Computed values

Crystal  Space group  Case  Theory  Remark  Mean electron mass [electron masses]  experiment
CB4Cl6O  R3m  under 1 GPa  r2SCAN+D3(BJ)  doubtful  1.93  -
Ba2ZrGeO6  P4/mmm  -  MS1  -  0.38  -
OsIn3  P42/mnm  -  PBEsol  -  0.54  -
MgO  Pm-3m  at 12 GPa  HSE06  -  0.32  -
CdZn4Se3Te2  Cm  +1.6% biaxial strain in the (001) plane  HSE06  -  0.12  -
NaCN  R3m  -  BEEF-vdW  -  1.21  -
TiSeO  P3_1  lattice fixed to that of GeSeO  HSE06  -  2.87  -
B1 CaO  -  (110) in-plane biaxial strain of -1.2%  HLE17  doubtful  0.67  unstrained CaO (phase not stated): electron mass 0.68 m_e (700 to 800 K, polaron, Hall mobility)
N  P6_3/mmc  under 1.5 GPa  LDA  -  1.30  -
TaCl3Br  C2/m  -  TASK  -  2.47  -
ordered Al0.625Ga0.375N  C222  -  r2SCAN  -  0.35  -
SrHOBr  P63mc  on the lattice of SrHOCl  r2SCAN+D3(BJ)  -  0.36  -